Task: estimate the ωB97M-V//ωB97X-D3(BJ) result for the gas-phase dissociation SnMe3(NMe2)⁺ → SnMe3 + NMe2⁺ (rearranged) (remark: not checked against measurements).
Answer: energy of dissociation at 0 K 1.47 eV

Q: What does ωB97M-V//ωB97X-D3(BJ) give for the gas-phase dissociation CoFCl(tmeda)⁻ (in loosely held pieces) → CoFCl⁻ + tmeda (tmeda: tetramethylethylenediamine) (remark: not checked against measurements)?
A: The energy of dissociation at 0 K is 0.32 eV.

Q: What does ωB97M-V//ωB97X-D3(BJ) give for the gas-phase dissociation SeH(NHtBu)⁺ → Se(NHtBu)⁺ + H (remark: not checked against measurements; the ion is at best metastable)?
A: The energy of dissociation at 0 K is 2.77 eV.

Task: estimate the ωB97M-V//ωB97X-D3(BJ) result for the gas-phase dissociation YCl3(NMe3)⁻ → YCl2(NMe3)⁻ + Cl (remark: not checked against measurements).
Answer: energy of dissociation at 0 K 5.45 eV

Task: estimate the ωB97M-V//ωB97X-D3(BJ) result for the gas-phase dissociation Y(OH)(OEt)2⁺ → Y(OEt)2 + OH⁺ (remark: not checked against measurements).
Answer: energy of dissociation at 0 K 9.70 eV

Q: What does ωB97M-V//ωB97X-D3(BJ) give for the gas-phase dissociation S(OH)(OtBu)⁺ → S(OH)⁺ + OtBu (remark: not checked against measurements)?
A: The energy of dissociation at 0 K is 4.31 eV.

Task: estimate the ωB97M-V//ωB97X-D3(BJ) result for the gas-phase dissociation Co(CO)(NO)(py)⁺ → Co(CO)(py)⁺ + NO (py: pyridine) (remark: not checked against measurements; the double hybrid and the other functionals disagree; spin-contaminated).
Answer: energy of dissociation at 0 K 0.77 eV

Task: estimate the ωB97M-V//ωB97X-D3(BJ) result for the gas-phase dissociation TeH(OtBu)⁻ → TeH⁻ + OtBu (remark: not checked against measurements).
Answer: energy of dissociation at 0 K 0.81 eV